DFT results

We ran HISS on a neutral C vacancy (next to 1 Hf, 3 Nb and 2 W) in HfNb4WC4 (P-1) (30-atom cell) and found that its density of states within about 0.4 eV of the Fermi level is 0.269 states/eV per atom.
We ran PBEsol on neutral antisite Mo on the Ag sublattice in a sheet of Ag2MoBr6 (silver molybdenum bromide) (36-site supercell) and found that its density of states within about 0.4 eV of the Fermi level is 0.434 states/eV per atom, its spin polarisation near the Fermi level is 89.73 %, its net spin moment of the cell is 13 μB and its largest spin moment on one atom is 2.250 μB.
When ScHf5N5 (scandium hafnium nitride) (P-1) is calculated with r2SCAN, the density of states within about 0.4 eV of the Fermi level is 0.309 states/eV per atom.
When Zn substituting for In in La3InGe (Fmmm) (1 in 6) is calculated with HSE06, the density of states within about 0.4 eV of the Fermi level is 0.643 states/eV per atom.
When InBP2 (R3m) is calculated with PBEsol, the density of states within about 0.4 eV of the Fermi level is 0.136 states/eV per atom.
We ran HSEsol on a neutral Si-on-Ni antisite in SrNi2Si2N (I4/mmm) (30-atom cell) and found that its density of states within about 0.4 eV of the Fermi level is 0.256 states/eV per atom.
We ran BEEF-vdW on La3Pt2 (R-3) and found that its density of states within about 0.4 eV of the Fermi level is 1.030 states/eV per atom.
When Mg substituting for Pb in Zr5Pb3 intermetallic (P6_3/mcm) (1 in every 12 substituted) is calculated with LDA, the density of states within about 0.4 eV of the Fermi level is 0.759 states/eV per atom.
When Hf substituting for Sc (site 1 of 3) in Sc3MnS6 (R3) (1 in 9) is calculated with r2SCAN (remark: doubtful: the average over energy may be far from the value at the Fermi level itself, and can even change the other way), the density of states within about 0.4 eV of the Fermi level is 0.229 states/eV per atom.
When neutral antisite Mo on the W sublattice in ordered W0.5Mo0.5Ge0.5Si1.5 (P4mm) (24-site supercell) is calculated with optB88-vdW, the density of states within about 0.4 eV of the Fermi level is 0.154 states/eV per atom.
When Ca substituting for Sr (next to 6 P and 8 Pd) in Sr2Pd3P3 (strontium palladium phosphide) (Immm) (with 12.5% calcium) is calculated with PBEsol, the density of states within about 0.4 eV of the Fermi level is 0.379 states/eV per atom.
We ran PBEsol on B substituting for C (site 2 of 4) in Ta5Nb2C7 (tantalum niobium carbide) (R-3m) (with 4.76% boron) and found that its density of states within about 0.4 eV of the Fermi level is 0.323 states/eV per atom.